compound; symmetry; system; theory; result
thallium titanium oxide (Tl2Ti4O9); C2/m, #12; gap: HSE06, wavelength: 589, thickness: 500; DFT-r2SCAN; calculated Kane energy at the minimum direct band gap 0.01 eV
YPt7Al2; I4/mmm; (114) surface; r2SCAN+rVV10; E_vac − E_F 4.77 eV